Computed values

amorphous In-Ga-Zn oxide (In:Ga:Zn = 2:3:1), Ga atom (bonded to 4 O; 3.13 Å from the defect) at an O vacancy holding one H (charge +1; as H on metal; the missing O was bonded to 1 In, 2 Ga and 1 Zn; nearest metals Ga at 1.8 Å, Zn at 2.2 Å, In at 2.4 Å, Ga at 3.1 Å and Zn at 3.5 Å)
functional: r²SCAN
remark: such values missed their lab check; a learned potential made the glass; includes a lasting rearrangement of the glass
quadrupole coupling C_Q of ⁷¹Ga: -23.8 MHz
field-gradient asymmetry η: 0.65

indium gallium oxide (amorphous, 1 In per 5 Ga), Ga atom (bonded to 4 O at 1.83 to 1.86 Å), melt-quench model no. 4, without defects
functional: HSE06 on r2SCAN geometries
remark: such values missed their lab check; a learned potential made the glass; the sign means little, as η is near 1
quadrupole coupling C_Q of ⁷¹Ga: 15.1 MHz